Computed values

Within HSE, BaSn2O3 (Imma) is found to have a ΔH<sub>f</sub> of -1.8 eV/atom.

Sr4CdS5 (I4/mmm) was studied in HSE, where its ΔH<sub>f</sub> equals -2.0 eV/atom.